{"formula": "the third intermediate in the aqueous cleavage of the Zr-O bond of Zr(OSiH3)2(OH)-OSiH3 (a cluster model of a silicate of Zr) by HF with H3O⁺", "case": "3 further explicit waters, etchant at 1 mol/L, its parts already together, a path on which the metal first binds the new group; at this point: with the bond whole and a new group other than water on the metal", "xc": "B3LYP-D4/C-PCM", "internuclear distance of the scissile Zr–O bond to the leaving group [Å]": 2.265, "new Zr–F bond length [Å]": 1.975, "bond angle between the newly attached and departing groups [deg]": 167}